Si3CGe2 (C2221), boron atom occupying a carbon lattice site, 1/4 substitution / PBEsol / calculated energy of the lowest unoccupied state relative to the highest occupied state 0.000 eV
ordered Y2Ru3Si0.25Ge4.75 (C2) / HSE12s / calculated energy of the lowest unoccupied state relative to the highest occupied state 0.000 eV
BiSb5Te9 (P3m1) / SCAN / calculated energy of the lowest unoccupied state relative to the highest occupied state 0.158 eV
2H-WTe2, selenium atom occupying a tungsten lattice site, dopant: Se, 12.5% / rVV10 / calculated energy of the lowest unoccupied state relative to the highest occupied state 0.000 eV
BiSb2Te3 (P-3m1), sulfur atom occupying a tellurium lattice site (next to 3 Sb), 1/24 substitution / rVV10 / calculated energy of the lowest unoccupied state relative to the highest occupied state 0.000 eV
SrAg2SnS3Se (P1), bismuth atom occupying a tin lattice site, 1/4 substitution / PBEsol / calculated energy of the lowest unoccupied state relative to the highest occupied state 0.000 eV
ZB InAs, niobium atom occupying an indium lattice site, dopant: Nb, 12.5% / r2SCAN / calculated energy of the lowest unoccupied state relative to the highest occupied state 0.000 eV
lead cadmium tin selenide Pb4Cd3SnSe8 (Pm), neutral tin on the lead site (site 1 of 4), calculated in a cell of 32 atoms / LDA / calculated energy of the lowest unoccupied state relative to the highest occupied state 0.127 eV
NaBiF6 (R-3), Li substituting for Na, 1 in 4 / DSH / calculated energy of the lowest unoccupied state relative to the highest occupied state 9.221 eV
K5F4Cl (R-3m), barium atom occupying a potassium lattice site (site 2 of 3), 1/15 substitution / HSE06 / calculated energy of the lowest unoccupied state relative to the highest occupied state 0.000 eV
yttrium lead nitride Y7PbN8 (P4/mmm), well-separated dopants / LDA / calculated energy of the lowest unoccupied state relative to the highest occupied state 0.000 eV
MgZnMo2N4 (P-3m1), neutral N vacancy (next to 3 Mg and 3 Mo), 32-atom cell / HSE06 (remark: doubtful: the cell's symmetry or starting geometry may have kept it from a lower structure) / calculated energy of the lowest unoccupied state relative to the highest occupied state 0.000 eV
TaNb5As2P4 (P1), neutral arsenic vacancy (site 1 of 2), calculated in a cell of 48 atoms / HSE06 / calculated energy of the lowest unoccupied state relative to the highest occupied state 0.000 eV
PbVO3Cl (Pnma), neutral oxygen vacancy (2-fold site), calculated in a cell of 48 atoms / DD-RSH-CAM / calculated energy of the lowest unoccupied state relative to the highest occupied state 3.550 eV / total spin magnetic moment of the cell 2 μB / maximum spin magnetic moment on a single atom 0.797 μB
NiTiO3 (R3c), Cu substituting for Ni, 1 in 8 / HSE06 (remark: not the ground state) / calculated energy of the lowest unoccupied state relative to the highest occupied state 2.838 eV / total spin magnetic moment of the cell 15 μB / maximum spin magnetic moment on a single atom 1.705 μB
indium gallium phosphide InGa2P3 (Pmn21), neutral gallium on the phosphorus site (next to 1 Ga and 3 In), calculated in a cell of 24 atoms / PBEsol+D3(BJ) / calculated energy of the lowest unoccupied state relative to the highest occupied state 0.000 eV
WCl3Br (C2/m), selenium atom occupying a bromine lattice site, 1/6 substitution / HSE06+D3(BJ) / calculated energy of the lowest unoccupied state relative to the highest occupied state 0.793 eV / maximum spin magnetic moment on a single atom 0.668 μB
lead cadmium tin selenide PbCdSn2Se4 (P2/m), neutral cadmium on the tin site (site 2 of 2), calculated in a cell of 32 atoms / PBEsol / calculated energy of the lowest unoccupied state relative to the highest occupied state 0.000 eV
lead titanium tin oxide Pb3TiSn2O9 (P3m1), indium atom occupying a lead lattice site (site 3 of 3), 1/6 substitution / vdW-DF-cx / calculated energy of the lowest unoccupied state relative to the highest occupied state 0.000 eV
zircon-type LuVO4 (I41/amd), Pd substituting for V, 1 in 6 / HSE06 / calculated energy of the lowest unoccupied state relative to the highest occupied state 1.988 eV / total spin magnetic moment of the cell 1 μB / maximum spin magnetic moment on a single atom 0.282 μB
strontium vanadium oxide Sr3V2O8 (R-3m), titanium atom occupying a strontium lattice site (10-fold site), 1/6 substitution / DD-r2SCANH / calculated energy of the lowest unoccupied state relative to the highest occupied state 3.559 eV / total spin magnetic moment of the cell 2 μB / maximum spin magnetic moment on a single atom 1.698 μB
hexagonal WSi2, ruthenium atom occupying a tungsten lattice site, 1/9 substitution / HSE06 / calculated energy of the lowest unoccupied state relative to the highest occupied state 0.000 eV
indium iron selenide In7FeSe8 (Pm), intermediate pair configuration / HSE06+D3(BJ) (remark: doubtful: the moment doesn't fit the electron count, so bands are partly filled on this k-mesh) / calculated energy of the lowest unoccupied state relative to the highest occupied state 0.000 eV / total spin magnetic moment of the cell 9 μB / maximum spin magnetic moment on a single atom 3.677 μB / calculated widest DOS gap near the Fermi level EF 0.400 eV
Zr2Sn3S5Se5 (P3m1), neutral Zr vacancy (next to 6 S), 45-atom cell / LDA / calculated energy of the lowest unoccupied state relative to the highest occupied state 0.121 eV
ordered Cd0.125Hg0.5Zn0.375Te (Cmm2) / PBEsol / calculated energy of the lowest unoccupied state relative to the highest occupied state 0.026 eV
Ga2AlAs2Sb (Pm), neutral arsenic vacancy (site 4 of 4), calculated in a cell of 24 atoms / AM05 / calculated energy of the lowest unoccupied state relative to the highest occupied state 0.000 eV
rubidium gold oxide Rb7Au5O2 (Immm), neutral oxygen vacancy, calculated in a cell of 28 atoms / LDA (remark: doubtful: a label or description may not fit the structure that was computed) / calculated energy of the lowest unoccupied state relative to the highest occupied state 0.108 eV
Rb2PdI2Br4 (I4/mmm), selenium atom occupying a bromine lattice site, 1/16 substitution / r2SCAN+SOC / calculated energy of the lowest unoccupied state relative to the highest occupied state 0.000 eV
B5PAs3Sb (R3m), neutral boron vacancy (next to 1 As and 3 Sb), calculated in a cell of 40 atoms / HSE06 / calculated energy of the lowest unoccupied state relative to the highest occupied state 0.000 eV
ZrSn2S4Se2 (C2/m), I substituting for Se, 1 in 12 / rVV10 / calculated energy of the lowest unoccupied state relative to the highest occupied state 0.000 eV
chalcopyrite CdGeAs2 (I-42d), rhenium atom occupying a germanium lattice site, 1/8 substitution / B1WC (remark: doubtful: the moment doesn't fit the electron count, so bands are partly filled on this k-mesh) / calculated energy of the lowest unoccupied state relative to the highest occupied state 0.000 eV / total spin magnetic moment of the cell 0.750 μB / maximum spin magnetic moment on a single atom 0.410 μB
ordered W0.25Mo0.75SeTe (Pmm2), neutral tellurium vacancy (next to 3 Mo), calculated in a cell of 24 atoms / LDA / calculated energy of the lowest unoccupied state relative to the highest occupied state 0.080 eV